[PBE0-D3(BJ)] gas-phase reaction InMe(NH2)2 → InMe(NH2) + NH2 (remark: not checked against measurements): DH_298 (bond dissociation enthalpy) = 297.0 kJ mol⁻¹, entropy change of the reaction at 298 K and 1 bar = 166 J/(mol K)
[r²SCAN] anatase TiO2 in I41/amd, Mg on Ti's site, charge 0 (remark: such values missed their lab check; metastable, as the same atoms form a lower defect): ΔEB(O 1s) w.r.t. perfect bulk (initial-state approx., 1 atom, 1.9 Å from defect center) = -0.44 eV, initial-state O 1s core-level binding energy shift relative to the pristine crystal, averaged over 2 atoms at 2.0 Å from the defect center (lower value of 2 inequivalent site types at that distance) = -0.39 eV, initial-state O 1s core-level binding energy shift relative to the pristine crystal for an atom 2.0 Å from the defect center (higher value of 2 inequivalent site types at that distance) = -0.21 eV, ΔEB(O 1s) w.r.t. perfect bulk (initial-state approx., 1 atom, 2.1 Å from defect center) = -0.43 eV, ΔEB(O 1s) w.r.t. perfect bulk (initial-state approx., 1 atom, 2.5 Å from defect center) = 2.16 eV, ΔEB(O 1s) relative to the perfect crystal (initial state, mean of 2 atoms 3.8 Å from the defect centre) = 0.00 eV